Computed values

At the r²SCAN level, Au6ZnAl (space group P-6m2) shows a main component V$_{zz}$ of the EFG tensor at Zn of -1.02 ×10²¹ V/m², an asymmetry parameter of the electric field gradient at Zn of 0.00, an abs(C$_Q$) for Zn of 3.02 MHz, a highest Zn NQR frequency of 0.905 MHz, a main component V$_{zz}$ of the EFG tensor at Al of -0.11 ×10²¹ V/m² and an asymmetry parameter of the electric field gradient at Al of 0.00.
At the r2SCAN+rVV10 level, AgAl$_2$Br$_8$Rb (space group P-3, No. 147) shows a main component V$_{zz}$ of the EFG tensor at Al of -0.063 ×10²¹ V/m², an asymmetry parameter of the electric field gradient at Al of 0.00, an abs(C$_Q$) for Al of 0.223 MHz and a highest Al NQR frequency of 0.067 MHz.
According to r²SCAN, LiPa2PuS4 (space group P2/m) has a main component V$_{zz}$ of the EFG tensor at Li of 0.01 ×10²¹ V/m².
At the r2SCAN+rVV10 level, SeSnTeTl$_2$ (space group P2$_1$/m, No. 11) shows a main component V$_{zz}$ of the EFG tensor at Sn of -9.62 ×10²¹ V/m², an asymmetry parameter of the electric field gradient at Sn of 0.13, a main component V$_{zz}$ of the EFG tensor at Te of -20.7 ×10²¹ V/m², an asymmetry parameter of the electric field gradient at Te of 0.28, a main component V$_{zz}$ of the EFG tensor at Se of 13.9 ×10²¹ V/m² and an asymmetry parameter of the electric field gradient at Se of 0.17.
At the r2SCAN+rVV10 level, Cl$_3$KPd (space group C2/m, No. 12) shows a main component V$_{zz}$ of the EFG tensor at K of -1.03 ×10²¹ V/m², an asymmetry parameter of the electric field gradient at K of 0.65, an abs(C$_Q$) for K of 1.50 MHz and a highest K NQR frequency of 0.803 MHz.
At the r²SCAN level, Ag$_2$LaMg$_9$ (space group I4$_1$/amd, No. 141) shows a main component V$_{zz}$ of the EFG tensor at La of -1.75 ×10²¹ V/m², an asymmetry parameter of the electric field gradient at La of 0.00, an abs(C$_Q$) for La of 8.72 MHz, a highest La NQR frequency of 1.87 MHz, a main component V$_{zz}$ of the EFG tensor at Ag of 2.32 ×10²¹ V/m² and an asymmetry parameter of the electric field gradient at Ag of 0.07.
According to r2SCAN+rVV10, Ba$_2$BiCa$_2$NSb (space group I4mm, No. 107) has a main component V$_{zz}$ of the EFG tensor at N of 0.98 ×10²¹ V/m², an asymmetry parameter of the electric field gradient at N of 0.00, an abs(C$_Q$) for N of 0.486 MHz and a highest N NQR frequency of 0.364 MHz.
At the r²SCAN level, CsO$_8$W$_2$Y (space group P-3m1, No. 164) shows a main component V$_{zz}$ of the EFG tensor at Cs of -4.27 ×10²¹ V/m², an asymmetry parameter of the electric field gradient at Cs of 0.00, an abs(C$_Q$) for Cs of 0.354 MHz, a highest Cs NQR frequency of 0.076 MHz, a main component V$_{zz}$ of the EFG tensor at Y of -3.07 ×10²¹ V/m² and an asymmetry parameter of the electric field gradient at Y of 0.00.
According to r2SCAN+rVV10, Bi$_3$Eu$_4$ (space group I-43d, No. 220) has a main component V$_{zz}$ of the EFG tensor at Eu of -3.41 ×10²¹ V/m², an asymmetry parameter of the electric field gradient at Eu of 0.12, an abs(C$_Q$) for Eu of 74.6 MHz, a highest Eu NQR frequency of 22.3 MHz, a main component V$_{zz}$ of the EFG tensor at Bi of 14.1 ×10²¹ V/m² and an asymmetry parameter of the electric field gradient at Bi of 0.19.
According to r²SCAN, AlPtYZn$_2$ (space group Imm2, No. 44) has a main component V$_{zz}$ of the EFG tensor at Y of 7.54 ×10²¹ V/m², an asymmetry parameter of the electric field gradient at Y of 0.02, a main component V$_{zz}$ of the EFG tensor at Al of -1.25 ×10²¹ V/m², an asymmetry parameter of the electric field gradient at Al of 0.70, an abs(C$_Q$) for Al of 4.43 MHz and a highest Al NQR frequency of 1.23 MHz.
According to r²SCAN, AgNi$_2$Pd$_8$ (space group C2/m, No. 12) has a main component V$_{zz}$ of the EFG tensor at Ni of 2.62 ×10²¹ V/m², an asymmetry parameter of the electric field gradient at Ni of 0.78, an abs(C$_Q$) for Ni of 10.2 MHz, a highest Ni NQR frequency of 5.62 MHz, a main component V$_{zz}$ of the EFG tensor at Ag of 0.92 ×10²¹ V/m² and an asymmetry parameter of the electric field gradient at Ag of 0.62.
At the r2SCAN+U level, Y2CoO5 (space group Pnma) shows a main component V$_{zz}$ of the EFG tensor at Co of 11.6 ×10²¹ V/m², an asymmetry parameter of the electric field gradient at Co of 0.71, an abs(C$_Q$) for Co of 117 MHz and a highest Co NQR frequency of 23.8 MHz.